DFT results

Ba3GaAs3 (space group #62) / r2SCAN+rVV10 / electron DOS effective mass: 1.1 m_0 / effective DOS Nc (T = 300 K): 3e+19 cm⁻³ / energy difference between the first and second conduction bands: 0.11 eV / effective hole mass: 1.5 m_0 / valence-band density-of-states effective mass: 2.3 m_0 / valence band effective density of states Nv at 300 K: 8.5e+19 cm⁻³
Ni4CuSi (space group #12) / r2SCAN (remark: metallic, and in good metals electrons carry most of the heat) / K/G: 3.14 / vl: 5.97 km/s / transverse speed of sound: 2.82 km/s / average speed of sound: 3.18 km/s / characteristic Debye temperature Θ: 430 K / minimum phonon thermal conductivity: 1.3 W/m-K
EuRhO3 (space group Pnma) / r2SCAN / avg. Bader charge (Eu): 2.02 e / avg. Bader charge (Rh): 1.37 e / avg. Bader charge (O): -1.13 e
LuYO3 (space group Pnma) / r2SCAN / electron effective mass m*: 0.51 m_0